Computed values

| Compound | Symmetry | System | Method | Remark | Result |
|---|---|---|---|---|---|
| clean Cu(111) surface | - | reaction [C11H19O2]* + Hf(NMe2)4 → NMe2* + [C11H19O2]Hf(NMe2)3* (Hf(NMe2)4 = tetrakis(dimethylamido)hafnium) at a full inhibitor layer of 2,2,6,6-tetramethyl-3,5-heptanedione (enol) (bound by Hthd → C11H19O2* + ½ H2; 1.3 per nm²), 1.48 nm² supercell | rev-vdW-DF2//r²SCAN+rVV10 | not checked against measurements; a product has no bond to the surface, and might desorb | ΔE, separated reactants → adsorbed products -1.92 eV |
| diamond-cubic Ge | Fd-3m | P on Ge's site next to interstitial F, at the measured lattice, charge 0, C3v symmetry, local vibrational mode: the highest of 2, 2-fold degenerate | DFT-PBEsol | the cell may be too small | harmonic wavenumber for a supercell of 64 lattice sites with single-k-point sampling 331 cm⁻¹ |